compound  symmetry  theory  remark  E_f [eV atom⁻¹]
tetragonal TiRhPtAl  I-4m2, #119  r2SCAN  -  -1.1
rhombohedral In3B2NP4  R3m, #160  HSE06  -  0.1
CdHgZn2Te3Se  Cm  PBEsol  -  -0.4
orthorhombic Al4As3Sb  Amm2, #38  PET-MAD-S 1.6 (machine-learned potential)  -  -0.5
tetragonal Ca2PdH4  I4/mmm, #139  r2SCAN  -  -0.6
InGaSb2  I-42d  r2SCAN+SOC  -  -0.2
MgIn2GeN4  I-42m  RPA@r2SCAN  -  -0.3
orthorhombic MgTa2S6  Imm2, #44  MACE-MPA-0 (machine-learned potential)  -  -0.8
tetragonal GaAl2P2As  I-4m2, #119  PET-OMAD-S (machine-learned potential)  -  -0.5
rhombohedral CoRh3Se8  R-3m, #166  LDA  doubtful: it includes the strain energy of another functional's geometry  -0.3
rhombohedral Rb4NaH5  R-3m, #166  r2SCAN  -  -0.2
LuCu4Ga  Cmmm  PBEsol  -  -0.3
trigonal SrIr2O6  P-31m, #162  BLYP  doubtful: it includes the strain energy of another functional's geometry  -1.4
hexagonal Hf4GaGeC2  P-6m2, #187  rSCAN  doubtful: it includes the strain energy of another functional's geometry  -0.9
Ca4NBiTe  Cmcm  PBEsol  -  -1.2
rhombohedral LuSnSbTe4  R3m, #160  r2SCAN+rVV10  -  -0.7